Simulation summary

With HSE06, we obtain for tetragonal AuInSn intermetallic (space group P4/nmm, no. 129) a density of states within about 0.2 eV of the Fermi level of 0.340 states/eV per atom.
With PBEsol+DMFT, we obtain for orthorhombic Nb₃Pb intermetallic (space group Cmcm, no. 63) a largest lasting moment of a d shell in the paramagnet of 0.099 μB, a largest instantaneous moment of a d shell of 1.746 μB and a mass enhancement of the quasiparticles of 1.117.
Calculations on Hf3ZrN (space group Pm-3m) with LDA yield a bulk modulus of 167 GPa.
Calculations on Al2P2Se5S (space group Cm) with HSE06+D3(BJ) yield a volume of 23.7 Å³/atom.